an α-In2Se3-type monolayer of AlGaTe3 (Te-Al-Te-Ga-Te from the bottom) (the polar form is the one with its fourfold metal below, in a form with sixfold metals and the middle anion centred (AbCaB), on the polar form's lattice) was studied in DFT-r2SCAN (remark: not checked against measurements; the gap closes away from the polar form, so it's sensitive to the k-mesh; the polar form is unstable), where its energy relative to the polar form equals 271.90 meV per 5-atom cell.